DFT results

- Ag10FeCu5 (I4mm), far pair: SevenNet-0 (machine-learned potential) energy change ΔE on forming the pair from isolated defects 0.121 eV
- ZrNb2N3 (R32), neutral niobium on the zirconium site (Nb_Zr), 48-atom cell: HSE12 D(E) averaged from about 0.4 eV below to about 0.4 eV above E_F 0.240 states/eV per atom
- CaMgW2O8 (I-4): MACE-MPA-0 (machine-learned potential) highest Γ-point phonon frequency of the simulation cell 850.7 cm⁻¹
- Ba2IrAgN (P4/mmm), neutral Ir vacancy, 30-atom cell, from the pure elements: PET-OMAD-S (machine-learned potential) energy of formation 2.20 eV
- Bi3SbO7 (P-1), arsenic incorporated on the bismuth sublattice (As_Bi) (6-fold site), 1 in 12: HSE06 lattice parameter a 6.653 Å, unit cell dimension b 7.082 Å, c-axis lattice parameter 7.607 Å, average distance from the dopant site to its 6 nearest neighbors 2.440 Å, ΔV/V (per-atom volumes) 0.521 %
- Au6Ag2In (C2/m), (001) surface, 8.2 Å film: HISS D(E) averaged from about 0.2 eV below to about 0.2 eV above E_F 0.268 states/eV per atom
- TiPt4Se8Te2 (P3m1), neutral copper in an interstitial position (Cu_i), 45-atom cell: TASK D(E) averaged from about 0.4 eV below to about 0.4 eV above E_F 0.279 states/eV per atom, spin polarization ratio near the Fermi energy 32.94 %, net μ_spin per cell 1.181 μB, max. atomic spin moment m_s 0.552 μB
- SrPdAg4 (P-6m2), platinum incorporated on the palladium sublattice (Pt_Pd), 1 in 6: HSE06 D(E) averaged from about 0.4 eV below to about 0.4 eV above E_F 0.249 states/eV per atom
- Ga7AlAsSb7 (R3m), neutral aluminum on the gallium site (Al_Ga) (site 2 of 7), 48-atom cell, from the pure elements: r²SCAN+D3(BJ) (remark: doubtful: it includes the strain energy of another functional's geometry) energy of formation -0.01 eV
- TiAs (P213): r²SCAN-L (remark: doubtful: it includes the strain energy of another functional's geometry) enthalpy of formation -0.83 eV atom⁻¹; vs experimental value: TiAs (P63/mmc): formation enthalpy -149.7 kJ/mol
- Al2S2Se (C2/m), 2D sheet, 4 layers: r²SCAN+D4 ionisation energy 6.17 eV
- InGa5P6 (Pm), neutral lithium in an interstitial position (Li_i), 24-atom cell, from the pure elements: SevenNet-0+D3(BJ) (machine-learned potential) energy of formation -0.70 eV
- SrAgAl2Si(100) surface (Imm2), 8.4 Å film: r2SCAN WF 3.71 eV
- Mg2CoAl3 (P6_3/mmc): PBEsol D(E) averaged from about 0.4 eV below to about 0.4 eV above E_F 0.509 states/eV per atom
- Ti2Mo2AlC3 (P3m1): rev-vdW-DF2 (remark: doubtful: it includes the strain energy of another functional's geometry) enthalpy of formation -0.54 eV atom⁻¹
- Sn2HgSe3 (C2/c): HSE06 (remark: doubtful: it includes the strain energy of another functional's geometry) enthalpy of formation -0.29 eV atom⁻¹
- CoAg (P3m1), lead incorporated on the silver sublattice (Pb_Ag) (site 1 of 2), 1 in 18: r2SCAN lattice parameter a 2.783 Å, c-axis lattice parameter 8.792 Å, average distance from the dopant site to its 12 nearest neighbors 2.994 Å, ΔV/V (per-atom volumes) 4.200 %
- K2MnHgCl6 (P-1): r2SCAN (remark: not the ground state) max. atomic spin moment m_s 4.519 μB
- HfZn3AlGa2 (C2/m): HSEsol D(E) averaged from about 0.4 eV below to about 0.4 eV above E_F 0.231 states/eV per atom, G_H 56.84 GPa, Hill-averaged Young's modulus 140.8 GPa, HfZn3Ga3–HfZn3Al3 mixing energy (R-3m endmembers as reference) -5.418 meV atom⁻¹, polycrystalline Poisson's ratio ν (Hill average) 0.239, polycrystalline longitudinal sound velocity 4.769 km/s
- CsVCl6 (F-43m), selenium incorporated on the chlorine sublattice (Se_Cl), 1 in 24: r2SCAN net μ_spin per cell 1 μB, max. atomic spin moment m_s 0.554 μB
- ThNiSi(100) surface (I4_1md), 8.1 Å film: HSE06 D(E) averaged from about 0.2 eV below to about 0.2 eV above E_F 0.564 states/eV per atom
- Ta3W4Cr(110) surface (P4/mmm), 6.7 Å film: HSE06 WF 4.88 eV
- HfOsAs(10-10) surface (P-62m), 16.9 Å film: HSE06 (remark: doubtful: it includes the strain energy of another functional's geometry) surface formation energy 2.19 J/m^2
- hafnium mononitride(10-10) surface (P6_3/mmc), 8.1 Å film: r2SCAN WF 3.94 eV; vs experimental value: HfN (Fm-3m): work function 3.7 eV
- CoNi2Zn(100) surface (I4/mmm), 7.1 Å film: HSE12 (remark: doubtful: the cells may be in different spin or electronic states, so their differences needn't come from the stated change) magnetic moment 0.90 μB/atom
- Sc3RhCo2Ge3 (Amm2), (010) surface, 16.6 Å film: r²SCAN+rVV10 surface formation energy 2.37 J/m^2
- LaGeI (P-3m1), sheet, 2 layers: HSE06+D3(BJ) theoretical band gap E_g 0.00 eV
- Ag7AuGa2Sb (Cm): PBEsol+D3(BJ) (remark: doubtful: it includes the strain energy of another functional's geometry) Au8Ga2Sb–Ag8Ga2Sb mixing energy (C2/m endmembers as reference) -20.71 meV atom⁻¹
- HfPd2In (P4/mmm), neutral hafnium on the indium site (Hf_In), 32-atom cell, from the pure elements: SevenNet-0 (machine-learned potential) energy of formation -0.06 eV
- Na2YTlBr6 (R3), neutral missing bromine atom (v_Br) (site 1 of 2), 40-atom cell: PBEsol theoretical width of the largest electronic gap close to E_F 2.762 eV, theoretical HOMO-LUMO gap 0.413 eV
- PrCo2B2 (I4/mmm): PBEsol+SOC D(E) averaged from about 0.2 eV below to about 0.2 eV above E_F 1.407 states/eV per atom, max. atomic spin moment m_s 1.715 μB, largest absolute orbital contribution to an atom's magnetic moment 1.194 μB
- germanium (P4_32_12), substitutional lithium atom (Li_Ge) (site 1 of 2), 1 in 48: HSE06 ΔE_sub 1.53 eV